Simulation summary

ScBrI2 (#12), under 6 GPa by HSE06+D3 => lowest optical phonon at the zone centre (negative if imaginary) 45.40 cm⁻¹
Ga2AgLu3 (#123) by r²SCAN => volume 21.3 Å³ per atom